## ordered In₀.₂₅Al₀.₇₅N (P3m1, trigonal), +1% isotropic strain within the (0001) plane
PBEsol results
lattice constant a: 3.239 Å
lattice constant c: 20.80 Å
density: 4.425 g/cm³
mean distance to the nearest neighbour: 1.918 Å
shortest distance from Al to its first shell of neighbours: 1.877 Å
longest distance from Al to its first shell of neighbours: 1.951 Å

## VSe₂ (vanadium diselenide), 2D sheet, uniaxial strain of +1% parallel to the shortest primitive vector
r2SCAN results
remark: not the ground state; doubtful
density of states within about 0.2 eV of the Fermi level: 0.405 states/eV per atom
spin polarisation near the Fermi level: 24.13 %
largest spin moment on one atom: 1.074 μB

## ordered Ge₀.₇₅Si₁.₂₅C (P3m1, trigonal)
LDA results
remark: doubtful: it includes the strain energy of another functional's geometry
energy of formation: 0.77 eV/atom

## HfNb3Si4 (Pmmn)
r2SCAN results
density of states within about 0.4 eV of the Fermi level: 0.442 states/eV per atom